Computed values

With PET-OMat-S (machine-learned potential), we obtain for Y4CoNi2Ga (Pmm2) a volume of 21.0 A^3/atom.
Calculations on Pb substituting for Si in YRuPdSi2 (I-4m2) (1 in 10) with GGA-PBEsol yield a DOS within ~0.4 eV of EF of 0.468 states/eV per atom.
With DFT-LDA, we obtain for the (100) surface of YB (Cmcm) (8.8 Å film) a WF of 4.01 eV.
Calculations on orthorhombic MnFePd2PtNi3 (Pmmm, no. 47) with PET-OMat-S (machine-learned potential) yield a volume of 13.1 A^3/atom.
With r²SCAN, we obtain for Ti on the Zr site (Ti_{Zr}) in rhombohedral Mg2ZrNi9 (R-3m, no. 166) (1 out of 4) a DOS within ~0.4 eV of EF of 0.877 states/eV per atom.
Calculations on Cd on the Al site (Cd_{Al}) (3-fold site) in trigonal Ga2AlN2As (P3m1, no. 156) (1 out of 6) with MVS yield a DOS within ~0.4 eV of EF of 0.065 states/eV per atom.
With r²SCAN, we obtain for Bi substituting for Te (site 1 of 2) in InSbTe2 (R3m) (1 in 14) (remark: doubtful) a ΔE_sub of 0.61 eV.
Calculations on orthorhombic Al6AsSb5 (Pmm2, no. 25) with r²SCAN yield a length of lattice vector a of 4.308 Å, a cell length b of 12.95 Å and a cell parameter along the c axis of 6.082 Å.
With r²SCAN, we obtain for a (001)-oriented monoclinic LaRhGe surface (C2/m, no. 12) (thickness t = 15.6 Å) a mean distance to the closest neighbouring atom of 2.548 Å, a geometric slab thickness excluding atomic radii of 13.56 Å and a shortest interatomic distance d_min of 2.452 Å.
With optPBE-vdW, we obtain for Fe on the Mn site (Fe_{Mn}) in cubic MnCo3Se4 (P-43m, no. 215) (1 out of 4) a DOS within ~0.4 eV of EF of 0.973 states/eV per atom, a near-EF spin polarization of -4.07 % and a largest atomic spin magnetic moment of 1.538 μ_B.
With optB86b-vdW, we obtain for Au on the Ni site (Au_{Ni}) in tetragonal Rh3NiZn4 (P4/mmm, no. 123) (1 out of 4) (remark: doubtful: it includes the strain energy of another functional's geometry) a ΔE_sub of 0.07 eV.
With optPBE-vdW, we obtain for a (0001)-oriented hexagonal InSn3 surface (P63/mmc, no. 194) (thickness t = 5.5 Å) (remark: doubtful: it includes the strain energy of another functional's geometry) a surface energy γ of 0.29 J m⁻².
Calculations on a (010)-oriented monoclinic Ga4N3As surface (Cm, no. 8) (thickness t = 5.0 Å) with DFT-LDA (remark: doubtful: it includes the strain energy of another functional's geometry) yield a surface energy γ of 1.03 J m⁻².
With PET-OMAD-S+D3(BJ) (machine-learned potential), we obtain for Ir on the Te site (Ir_{Te}) (6-fold site) in beta-As2Te3 (R-3m, no. 166) (1 out of 21) a ΔE_sub of 0.71 eV.
Calculations on the (100) surface of CoPt8 (I4/mmm) (16.5 Å film) with vdW-DF2 (remark: doubtful: it includes the strain energy of another functional's geometry) yield a surface energy γ of 1.27 J m⁻².
Calculations on Mn substituting for Nb in D022 NbAl3 (I4/mmm) (1 in 9) with PET-OMat-S (machine-learned potential) yield a ΔE_sub of 1.14 eV.